Compound; Symmetry; System; Theory; Remark; DOS within ~0.4 eV of EF [states/eV per atom]
Ta3Nb5C6Si2; P3m1; substitutional W on the Ta site (site 3 of 3), 11.1% W substitution; HSE06; doubtful; 0.309
HfZrGa2; Cc; Si substituting for Ga (next to 2 Ga, 3 Hf and 4 Zr), 1 in 16; PBEsol; -; 0.561